Calculated properties

Y3SbS (Cmcm) by r²SCAN+rVV10 => total spin mag. moment incl. SO coupling 0.44 μB per formula unit
FrSb2 (C2/m) by r²SCAN+rVV10 => electron effective mass m_n* (density of states) 0.30 m₀, conduction band effective density of states N_c at 300 K 4.2e+18 per cm³, energy separation to the next conduction band 0.45 eV, effective hole mass 0.90 m₀, density of states effective mass of holes 2.3 m₀, effective density of states in the valence band at 300 K 8.6e+19 per cm³
ReO3-type uranium trioxide by r²SCAN shifted to the HSE06 gap => direct absorption edge (α = 10 μm⁻¹) 4.09 eV, absorption coefficient at 589 nm from direct transitions 0.00 per μm, theoretical maximum power conversion efficiency of a 0.5 μm thick solar cell from direct absorption 0.0 %
Y4Ga5Si2 (P2/m) by r2SCAN => g(E_F) 0.47 per eV per atom